Simulation summary

Al3 Fe3 Mn2 in I4/mmm, #139 by r²SCAN → V/N 13 Å^3/atom
SrBr2 in Pbcn by r²SCAN → formation energy from the elements -2.4 eV/atom; vs experimental value: SrBr2 (P4/n): formation enthalpy -716 kJ/mol (298 K)